Calculated properties

formula	case	functional	remark	surface stress along the cell's 9.17 Å edge (positive if tensile) [N/m]	surface stress perpendicular to the cell's 9.17 Å edge (positive if tensile) [N/m]	magnitude of the shear surface stress along the cell's 9.17 Å edge [N/m]
isolated slab of 6 cation layers cleaved from bulk rutile TiO2 (P42/mnm) along the (101) plane	2×1 cell, with 1 H2O taken up on each face per 50 Å² cell	r²SCAN+rVV10	not checked against measurements	0.12	0.33	0.62